Computed values

FeNb2 [P-3m1], using the Nb2Ru cell parameters; PBEsol (remark: without LO-TO splitting); top zone-centre optical mode 234 cm^-1
AlIn2N6Sc3 [P2/m]; r2SCAN (remark: without LO-TO splitting); top zone-centre optical mode 660 cm^-1
ordered Ba0.5Ca0.5As [P-6m2], +2% strain along [1-100], no Poisson relaxation; SG4 (remark: without LO-TO splitting); top zone-centre optical mode 220 cm^-1
Ge2La [I41/amd], using the LaSi2 cell parameters; r2SCAN (remark: without LO-TO splitting); top zone-centre optical mode 288 cm^-1